Simulation summary

Calculations on K4SeSO6 (P3m1) with r²SCAN+D3(BJ) (remark: doubtful: the cell and its end members may not have kept one structure) yield a ΔH_mix relative to K2SO3 (P-3m1) and K2SeO3 (P-3m1) of 1.191 meV atom⁻¹.